Computed values

Compound	Theory	Remark	Thermochemical threshold Eth(0 K) [eV]
gas-phase ion-pair formation e⁻ + BH2(OMe) → BH(OMe)⁺ + H⁻ + e⁻	ωB97M-V//ωB97X-D3(BJ)	not checked against measurements	9.93